Simulation summary

Formula & Symmetry & Method & Fermi-level DOS including spin-orbit effects [per eV per atom] \\
\hline
Y$_{2}$Au$_{3}$In & Fmmm & DFT-r2SCAN & 0.47 \\
Mg$_{6}$PtSn$_{2}$ & Immm & DFT-r2SCAN & 0.40 \\
Sc$_{2}$Ti$_{2}$Sn$_{2}$N & I4/mmm & DFT-r2SCAN & 0.69 \\
SrAu$_{3}$Ge$_{3}$ & P2$_{1}$/m & DFT-r2SCAN & 0.30 \\